DFT results

clean W(110) surface, reaction Hf(NO3)4 → HfN4O12* (with its ring open) at a full inhibitor layer of aniline (bound by aniline → C6H6N* + ½ H2; 2.7 per nm²), less one molecule per cell,, 1.48 nm² periodic slab, gas held at 10 Pa by transition-state theory on optB88-vdW//r²SCAN+rVV10 (remark: not checked against measurements; an upper limit; with estimated vibrations) → log10 of the reactive sticking coefficient at 250 °C 0.0